DFT results

compound  symmetry  case  theory  result
LaHfSbO6  P312  +0.5% biaxial strain in the (11-20) plane  r2SCAN meta-GGA  median optical transition energy E_med 9.401 eV; total energy per atom referenced to zero strain 0.325 meV per atom; average in-plane stress (tensile positive) 0.964 GPa
CdGaSiN₃  Cc  using the ZnGaSiN₃ cell parameters  r2SCAN meta-GGA  median optical transition energy E_med 9.112 eV